Mg2ZrTiO6 [R3] was studied in RPA@r2SCAN, where its energy relative to the composition-weighted average of MgTiO3 and MgZrO3 in their R3c forms equals 15.33 meV per atom.